r2SCAN+rVV10 predicts that rutile TiO2 with 1 In for Ti and 1 F for O in 8 formula units (lowest arrangement found, stress-free, space group Cm) (remark: not checked against measurements) has an effective coordination number of In of 6, a largest displacement of In from its ideal site of 0.02 Å, a largest displacement of O from its ideal site of 0.20 Å and a largest displacement of F from its ideal site of 0.04 Å.
r2SCAN+rVV10 predicts that anatase TiO2 with 1 In for Ti and 1 Ta for Ti in 8 formula units (lowest arrangement found, stress-free, space group P-42m) (remark: not checked against measurements; its symmetry isn't settled) has an effective coordination number of In of 5.8, a largest displacement of In from its ideal site of 0.00 Å, a mean bond length of Ta of 1.960 Å, a shortest bond of Ta of 1.922 Å, an effective coordination number of Ta of 5.7 and a largest displacement of Ta from its ideal site of 0.00 Å.
r2SCAN+rVV10 gives polar o-ZrO2 with 12.5% of the cations replaced by In and 3.12% of the O sites left vacant as compensation (zero stress, one Zr28In4O62 special quasirandom structure (SQS)) an effective coordination number of In of 5.9, a mean bond length of In of 2.170 Å, an effective coordination number of Zr of 6.6, a mean bond length of Zr of 2.141 Å, an effective coordination number of O of 3.4 and a mean bond length of O of 2.143 Å.
r2SCAN+rVV10 gives (In,Nb)-codoped HfO2 in the non-polar Pbcn phase, with In on 6.25% and Nb on 6.25% of cation sites (zero stress, one Hf28In2Nb2O64 special quasirandom structure (SQS)) an effective coordination number of In of 5.9, a mean bond length of In of 2.149 Å, an effective coordination number of Hf of 5.8, a mean bond length of Hf of 2.079 Å, an effective coordination number of Nb of 5.6 and a mean bond length of Nb of 1.984 Å.
r2SCAN+rVV10 predicts that polar o-HfO2 with 6.25% of the cations replaced by In and 1.56% of the O sites left vacant as compensation ((111) film, biaxial strain ε = +2%, one quasi-random cation arrangement in a Hf30In2O63 cell) has an effective coordination number of In of 5.8, a mean bond length of In of 2.180 Å, an effective coordination number of Hf of 6.6, a mean bond length of Hf of 2.138 Å, an effective coordination number of O of 3.4 and a mean bond length of O of 2.140 Å.
r2SCAN+rVV10 gives (In, Ta) co-doped monoclinic ZrO2 (P21/c) with 3.12% In and 3.12% Ta on the cation sites (zero stress, one Zr30InTaO64 special quasirandom structure (SQS)) an effective coordination number of In of 6.6, a mean bond length of In of 2.196 Å, an effective coordination number of Zr of 6.7, a mean bond length of Zr of 2.141 Å, an effective coordination number of Ta of 6.6 and a mean bond length of Ta of 2.045 Å.
r2SCAN+rVV10 gives In/Nb co-doped tetragonal ZrO2 (P42/nmc) with 6.25% In and 6.25% Nb on the cation sites (zero stress, one Zr28In2Nb2O64 special quasirandom structure (SQS)) an effective coordination number of In of 6.0, a mean bond length of In of 2.183 Å, an effective coordination number of Zr of 6.5, a mean bond length of Zr of 2.148 Å, an effective coordination number of Nb of 4.5 and a mean bond length of Nb of 1.944 Å.
r2SCAN+rVV10 predicts that polar o-ZrO2 with 6.25% of the cations replaced by In and 1.56% of the O sites left vacant as compensation ((111) film, biaxial strain ε = +2%, one quasi-random cation arrangement in a Zr30In2O63 cell) has an effective coordination number of In of 5.9, a mean bond length of In of 2.185 Å, an effective coordination number of Zr of 6.5, a mean bond length of Zr of 2.151 Å, an effective coordination number of O of 3.3 and a mean bond length of O of 2.153 Å.
r2SCAN+rVV10 predicts that In/Nb co-doped tetragonal ZrO2 (P42/nmc) with 12.5% In and 12.5% Nb on the cation sites (zero stress, one Zr24In4Nb4O64 special quasirandom structure (SQS)) has an effective coordination number of In of 6.0, a mean bond length of In of 2.180 Å, an effective coordination number of Zr of 6.5, a mean bond length of Zr of 2.145 Å, an effective coordination number of Nb of 4.8 and a mean bond length of Nb of 1.951 Å.
r2SCAN+rVV10 predicts that antipolar orthorhombic (Pbca) HfO2 with In on 3.12% of the cation sites and Nb on 3.12% of the cation sites (stress-free, one quasi-random Hf30InNbO64 cell) has an effective coordination number of In of 6.8, a mean bond length of In of 2.203 Å, an effective coordination number of Hf of 6.8, a mean bond length of Hf of 2.133 Å, an effective coordination number of Nb of 6.6 and a mean bond length of Nb of 2.049 Å.
r2SCAN+rVV10 predicts that rutile TiO2 with 2 In for Ti and 2 interstitial H in 8 formula units (lowest arrangement found, stress-free, space group Ima2) (remark: not checked against measurements) has an effective coordination number of In of 6, a largest displacement of In from its ideal site of 0.01 Å, a largest displacement of O from its ideal site of 0.16 Å, a mean bond length of H of 0.972 Å, a shortest bond of H of 0.972 Å and an effective coordination number of H of 1.
r2SCAN+rVV10 predicts that ZrO2:In (6.25 cat%) in the monoclinic P21/c phase with compensating V_O on 1.56% of sites (zero stress, one Zr30In2O63 special quasirandom structure (SQS)) has an effective coordination number of In of 6.1, a mean bond length of In of 2.173 Å, an effective coordination number of Zr of 6.6, a mean bond length of Zr of 2.140 Å, an effective coordination number of O of 3.4 and a mean bond length of O of 2.142 Å.
r2SCAN+rVV10 gives anatase TiO2:In,F (2 In replacing Ti, 2 F replacing O, 8-formula-unit cell) (lowest-energy configuration found, relaxed to zero stress, space group P-421m) (remark: not checked against measurements) an effective coordination number of In of 4.8, a largest displacement of In from its ideal site of 0.11 Å, a largest displacement of O from its ideal site of 0.41 Å and a largest displacement of F from its ideal site of 0.52 Å.
r2SCAN+rVV10 predicts that Pca2₁ ZrO2 with In on 3.12% and Nb on 3.12% of the cation sites (zero stress, one Zr30InNbO64 special quasirandom structure (SQS)) has an effective coordination number of In of 6.6, a mean bond length of In of 2.201 Å, an effective coordination number of Zr of 6.7, a mean bond length of Zr of 2.145 Å, an effective coordination number of Nb of 6.4 and a mean bond length of Nb of 2.043 Å.
r2SCAN+rVV10 predicts that anatase TiO2:In,Cl (2 In replacing Ti, 2 Cl replacing O, 8-formula-unit cell) (lowest in energy of the arrangements tried, relaxed to σ_ij = 0, Cm space group) (remark: not checked against measurements; the anatase cell is probably only metastable) has an effective coordination number of In of 4.7, a largest displacement of In from its ideal site of 0.62 Å, a largest displacement of O from its ideal site of 0.42 Å and a largest displacement of Cl from its ideal site of 0.59 Å.